PbZn6S7 (space group R3m) was studied in GGA-PBE, where its hole mass (harmonic mean over directions) equals 0.550 m_e.
ordered Mg0.4Hg0.6Te (space group Imm2) (+1.5% [100]/[010] shear strain) was studied in DFT-LDA, where its hole mass (harmonic mean over directions) equals 0.086 m_e.
cubic AgTaO3 (-2% (001) biaxial strain) was studied in GGA-PBE (remark: doubtful), where its hole mass (harmonic mean over directions) equals 0.868 m_e.
Y3SiN4Br (space group P-43m) (+3% [110]/[001] shear strain) was studied in GGA-PBE (remark: doubtful: the result may have an error that comes from the set-up or the analysis), where its hole mass (harmonic mean over directions) equals 1.301 m_e.
ordered Mg0.5Zn0.5Cl2 (space group C2/m) (+0.8% (100) biaxial strain) was studied in PBE+D3(BJ) (remark: doubtful), where its hole mass (harmonic mean over directions) equals 1.377 m_e.
Within GGA-PBE, otavite (CdCO3) (space group R-3c) is found to have a hole mass (harmonic mean over directions) of 1.802 m_e.
Within rev-vdW-DF2, PbSnBr2I2 (space group Pm) (+2.4% (001) biaxial strain) (remark: doubtful) is found to have a hole mass (harmonic mean over directions) of 2.167 m_e.
Within PBEsol+U, KCuO (space group I4/mmm) (on the lattice of RbCuO) (remark: doubtful) is found to have a hole mass (harmonic mean over directions) of 3.749 m_e.
Within GGA-PBEsol, TaSbO5 (space group P2/m) (+1.2% (001) biaxial strain) is found to have a hole mass (harmonic mean over directions) of 1.620 m_e, an energy relative to the unstrained cell of 4.747 meV/atom and a mean in-plane stress, positive in tension of 5.493 GPa.
Within GLLB-SC, TiSiO4 (space group I41md) is found to have a hole mass (harmonic mean over directions) of 2.213 m_e.
Cs2LiBiBr6 (space group Fm-3m) (uniaxial [111] strain of +1%, laterally clamped) was studied in GGA-PBEsol, where its hole mass (harmonic mean over directions) equals 1.464 m_e, its energy relative to the unstrained cell equals 0.281 meV/atom and its uniaxial stress, positive in tension equals 0.309 GPa.
Within DFT-LDA, Sn2PtS4Se2 (space group P-3m1) (remark: doubtful: the gap is so narrow that the bands may be inverted) is found to have a hole mass (harmonic mean over directions) of 1.059 m_e.
Within GGA-PBEsol, Sc2Al3B3N8 (space group Pm) is found to have a hole mass (harmonic mean over directions) of 1.352 m_e.
Within mBJ, ScPb2NbO6 (space group Pmm2) (remark: doubtful) is found to have a hole mass (harmonic mean over directions) of 0.706 m_e.
Within GGA-PBE, a sheet of CuI (remark: doubtful) is found to have a hole mass (harmonic mean over directions) of 0.792 m_e.
Within GGA-PBEsol, BaPbHf2O6 (space group Pmm2) (remark: doubtful) is found to have a hole mass (harmonic mean over directions) of 1.575 m_e.